Calculated properties

Formula & Symmetry & System & Theory & Result \\
\hline
LaTaO4 & P2/c & - & HSE06 & formation energy -3.41 eV per atom \\
Sn$_{2}$Cr$_{3}$V$_{3}$ & R-3, #148 & 2/2 superlattice & r2SCAN & density 8.013 g/cm³; mean distance to the nearest neighbour 2.460 Å; lattice constant a 6.848 Å; lattice constant c 16.72 Å; mean distance from V to its 14 nearest neighbours 2.816 Å; mean distance from Cr to its 14 nearest neighbours 2.806 Å \\